Calculated properties

| compound | case | functional | quadrupole coupling eQVzz/h of ⁹¹Zr [MHz] | net spin on the atom (in its Voronoi cell) [electrons] |
|---|---|---|---|---|
| m-zirconia | Al(Zr)-C(O) complex, charge +2, spin 1/2, on the O site with 3 Zr at a mean 2.09 Å, about C1 symmetry, nucleus: Zr with 7 O at 2.03 to 2.36 Å, 3.41 Å from the atom with the most spin | DD-PBE0 on HSE06 geometries | -37.3 | 0.011 |